Simulation summary

- tetragonal Li2B4O7 (I4_1cd, No. 110): DFT (PBEsol) density ρ 2.37 g/cc [experiment: density = 2.45 g/cm³ (single crystal)]
- rhombohedral Na3Al2O4F (R-3m, No. 166): DFT (r2SCAN) density ρ 3.52 g/cc, ΔE vs. competing phases 48 meV per atom, cohesive energy Ec 5.06 eV atom⁻¹
- rhombohedral Na2Ba4O4(O2) (R3m, No. 160): DFT (r2SCAN) density ρ 5.18 g/cc, ΔE vs. competing phases 48 meV per atom, cohesive energy Ec 4.47 eV atom⁻¹
- monoclinic Cs2SnH2F4 (C2/m, No. 12): r2SCAN+rVV10 density ρ 4.64 g/cc, ΔE vs. competing phases 31 meV per atom, cohesive energy Ec 3.63 eV atom⁻¹
- orthorhombic YBi2Te (Cmcm, No. 63): rev-vdW-DF2 density ρ 8.36 g/cc, ΔE vs. competing phases 91 meV per atom, Fermi-level density of states 0.38 per eV per atom
- tetragonal Sr6Si2NH (P4/m, No. 83): DFT (r2SCAN) density ρ 3.65 g/cc, ΔE vs. competing phases 47 meV per atom, cohesive energy Ec 3.28 eV atom⁻¹
- cubic Mg3Pd4As4 (P-43m, No. 215): DFT (r2SCAN) density ρ 6.34 g/cc, cohesive energy Ec 3.45 eV atom⁻¹, Fermi-level density of states 0.576 per eV per atom
- tetragonal NiAlSi2P4 (I-42m, No. 121): DFT (r2SCAN) density ρ 3.08 g/cc, ΔE vs. competing phases 62 meV per atom, cohesive energy Ec 4.26 eV atom⁻¹, Fermi-level density of states 0.43 per eV per atom
- cubic RhPtBe2 (Fm-3m, No. 225): DFT (r2SCAN) density ρ 12.09 g/cc, ΔE vs. competing phases -35 meV per atom, cohesive energy Ec 5.48 eV atom⁻¹, Fermi-level density of states 0.20 per eV per atom
- orthorhombic KTaOF4 (Immm, No. 71): DFT (r2SCAN) density ρ 3.97 g/cc, ΔE vs. competing phases 24 meV per atom, cohesive energy Ec 5.57 eV atom⁻¹
- Mg2Ti3CuBi3 (P63/mcm): r2SCAN+rVV10 density ρ 7.95 g/cc, ΔE vs. competing phases 215 meV per atom, cohesive energy Ec 3.41 eV atom⁻¹, Fermi-level density of states 0.37 per eV per atom
- LiBiSb2 (P4/mmm): DFT (PBEsol) density ρ 7.34 g/cc, Fermi-level density of states 0.43 per eV per atom
- orthorhombic Pb2BiBrCl6 (Immm, No. 71): r2SCAN+rVV10 density ρ 5.83 g/cc, ΔE vs. competing phases 137 meV per atom, cohesive energy Ec 2.99 eV atom⁻¹
- hexagonal CaTa4O11 (P6_322, No. 182): DFT (r2SCAN) density ρ 7.58 g/cc, ΔE vs. competing phases -13 meV per atom, cohesive energy Ec 7.29 eV atom⁻¹ [experiment: density = 7.54 g/cm³ (calciotantite)]
- triclinic NaTbSi2O6 (P-1, No. 2): DFT (r2SCAN) density ρ 3.93 g/cc, ΔE vs. competing phases 1 meV per atom
- cubic CaCoSn3 (Pm-3m, No. 221): DFT (r2SCAN) density ρ 6.07 g/cc, ΔE vs. competing phases 319 meV per atom, cohesive energy Ec 3.33 eV atom⁻¹, Fermi-level density of states 0.46 per eV per atom
- triclinic Rb2TaO3(OH) (P1, No. 1): DFT (r2SCAN) density ρ 5.76 g/cc, cohesive energy Ec 5.20 eV atom⁻¹
- orthorhombic GeOS (Cmc2_1, No. 36): r2SCAN+rVV10 density ρ 3.53 g/cc, cohesive energy Ec 4.41 eV atom⁻¹
- orthorhombic TaPt3 (Pmmn, No. 59): r2SCAN+rVV10 density ρ 20.60 g/cc, ΔE vs. competing phases -93 meV per atom, cohesive energy Ec 7.45 eV atom⁻¹, Fermi-level density of states 0.50 per eV per atom
- Mn2SeS (P-6m2): DFT (r2SCAN) density ρ 4.99 g/cc, ΔE vs. competing phases 35 meV per atom, cohesive energy Ec 3.98 eV atom⁻¹
- Cd3Ti4S8Cl6 (P-3): r2SCAN+D4 density ρ 3.48 g/cc, ΔE vs. competing phases 10 meV per atom
- ZrH3 (P63/mmc): DFT (r2SCAN) density ρ 5.14 g/cc, ΔE vs. competing phases 20 meV per atom, cohesive energy Ec 3.63 eV atom⁻¹, Fermi-level density of states 0.33 per eV per atom
- orthorhombic La2AlSiH3 (Amm2, No. 38): DFT (r2SCAN) density ρ 4.94 g/cc, cohesive energy Ec 4.01 eV atom⁻¹, Fermi-level density of states 0.099 per eV per atom
- Zr2SnH4 (I4/mcm): DFT (r2SCAN) density ρ 6.56 g/cc, ΔE vs. competing phases 219 meV per atom, cohesive energy Ec 3.75 eV atom⁻¹, Fermi-level density of states 0.35 per eV per atom